Hf3SeS5, 2D sheet | PBEsol | average two-dimensional elastic modulus E_2D 79.27 N/m